Calculated properties

formula; symmetry; theory; volume [Å³ per atom]
Ca6Bi2ON; Fm-3m; r²SCAN; 23